Calculated properties

carbon diselenide (CSe2) (Cmce), at 2 GPa; rVV10; enthalpy relative to the P42/mnm structure -40.95 meV/atom